Simulation summary

PdSbSe (P213), neutral Sb vacancy, 24-atom cell / DFT-PBEsol / electronic density of states near the Fermi level (within about 0.4 eV): 0.462 states/eV per atom
Fe8Mn3Si5 (Pm-3m) / DFT (r2SCAN) / electronic density of states near the Fermi level (within about 0.4 eV): 0.533 states/eV per atom / spin polarization near the Fermi level: 91.18 % / largest single-site spin moment (m_max): 2.952 μ_B
Al3GaIn2N6 (R3), P(N) (site 2 of 4), sublattice concentration 1/24 / DFT (r2SCAN) / unit-cell parameter a: 5.691 angstrom / c-axis length: 16.12 angstrom / mean distance between the dopant and its 4 nearest neighbours: 2.280 angstrom / relative variation of the volume per atom: 2.663 %
AgPtNb6 (Pm-3), Ni(Pt), sublattice concentration 1/4 / hybrid DFT (HSE06) / electronic density of states near the Fermi level (within about 0.4 eV): 0.851 states/eV per atom
GaSI (Pmn2_1) / r2SCAN+D3(BJ) / unit-cell parameter a: 3.818 angstrom / unit-cell edge length b: 8.993 angstrom / c-axis length: 5.150 angstrom / calculated density: 4.295 g/cm³ / average nearest-neighbor distance: 2.360 angstrom / Ga–neighbour distance averaged over the 4 closest atoms: 2.368 angstrom [expt.: GaSI (phase not stated): density = 3.74 g/cm³]
H2FePO5 (C2/c), N substituting for O (next to 2 H), 10% N / PBEsol+U (remark: not the ground state) / total spin moment per cell: 9 μ_B / largest single-site spin moment (m_max): 4.204 μ_B
Mg3Si2 (100) (P4_32_12), slab thickness = 7.8 Å / MS-PBEl (remark: doubtful: it includes the strain energy of another functional's geometry) / surface energy: 0.67 J/m2
AlIn7PAs7 (Pmm2), P(In)^0 (site 4 of 7), 32-atom host supercell, chemical potentials taken from the elemental phases / DFT-PBEsol / E_f: 2.02 eV
SnGe2C (P-6m2), Ge(Sn)^0, 32-atom host supercell, chemical potentials taken from the elemental phases / rVV10 (remark: doubtful: it includes the strain energy of another functional's geometry) / E_f: 0.14 eV
BiNbZr3 (001) (C2/m), slab thickness = 11.0 Å / DFT (r2SCAN) / electronic density of states near the Fermi level (within about 0.2 eV): 1.299 states/eV per atom
Hf2PdGe2 (P4/mbm), (100) surface, 13.1 Å film / hybrid DFT (HSE06) / electronic density of states near the Fermi level (within about 0.2 eV): 0.380 states/eV per atom
Mn2PbI6 (C2/m), Va(I)^0 (next to 1 Mn and 2 Pb), 36-atom supercell / r2SCAN+rVV10 / calculated max. energy gap near EF: 1.068 eV / calculated HOMO-LUMO gap: 0.565 eV
GaNiPdSc (F-43m) / DFT-PBEsol / calculated E_gap: 0.00 eV
Ni3Ta2 (P4/nmm) / OFR2 / electronic density of states near the Fermi level (within about 0.2 eV): 0.475 states/eV per atom
Mo5Ta4Ti (P4/mmm), Hf(Ti), sublattice concentration 1/4 / PET-MAD-S 1.6 (machine-learned potential) / substitution energy: 0.16 eV
Al4InAs3Sb2 (010) (Cm), slab thickness = 4.2 Å / rVV10 / calculated lowest direct bandgap: 1.689 eV